Simulation summary

a Si dangling bond (backed by two Si and one O) with added H near the interface of SiO2 on Si0.75Ge0.25(001) strained to Si, 0.8 Å into the Si0.75Ge0.25 from interface 2
functional: HSE06
remark: one site in one model; a lower structure may be missing; this method missed its lab check
H binding energy (positive if bound) relative to interstitial H 8.3 Å into Si0.75Ge0.25, Fermi level at the Si0.75Ge0.25 VBM: 1.86 eV
hydrogen binding energy (> 0 if bound) relative to the interstitial 8.3 Å within Si0.75Ge0.25, EF at mid-gap of Si0.75Ge0.25: 2.62 eV
energy to release H into an interstitial site 8.3 Å into Si0.75Ge0.25, Fermi level at the Si0.75Ge0.25 conduction-band minimum: 2.17 eV